Boltzmann equation in PET-MAD, on a structure that the potential relaxed and DFT didn't, with Cs's mass set to 39.1 gives CsTaB$_2$O$_6$ (space group R$\bar{3}$m) (temperature: 300, mass of: Cs, mass: 39.1) a mean phonon thermal conductivity at 300 K from ML-potential Boltzmann transport with mass substitution on one element of 1.64 W m⁻¹ K⁻¹, a maximum directional κ$_{lat}$ at T = 300 K from the phonon BTE with an ML potential and an artificial mass for one element of 2.21 W m⁻¹ K⁻¹, a lattice thermal conductivity along the least conductive direction at 300 K (BTE, machine-learned potential, atomic mass of one element changed) of 0.49 W m⁻¹ K⁻¹, a ratio of maximum to minimum directional lattice thermal conductivity at 300 K from the Boltzmann transport equation with a machine learning potential and a modified atomic mass for one element of 4.55, a MLIP-BTE mean phonon thermal conductivity κ$_{ph}$ at 300 K with no isotopic disorder and the atomic mass of one element replaced of 1.65 W m⁻¹ K⁻¹ and an average fractional linewidth Γ/ω at T = 300 K from the ML-potential phonon BTE with a fictitious mass for one atomic species of 7.0 %.